Calculated properties

transition-state theory on optB88-vdW//r2SCAN+rVV10 (no better than guessing on published processes) run on clean Ru(0001) vs. amorphous Ta2O5 with 4.7 OH/nm², initial uptake of bis(cyclopentadienyl)ruthenium with no inhibitor, precursor supplied at 10 Pa (remark: r2SCAN+rVV10 missed its lab check on sticking probabilities; first steps on ideal surfaces, not a film's selectivity; one patch of a glass that a learned potential made; the slab has a lower form; this approach missed its lab check on selectivity; uptake on Ru(0001) may be too high) finished: lg of the substrate-to-substrate uptake rate ratio, Ru(0001) divided by Ta2O5, T = 250 °C = 9.3, lg of the substrate-to-substrate uptake rate ratio, Ru(0001) divided by Ta2O5, T = 350 °C = 7.8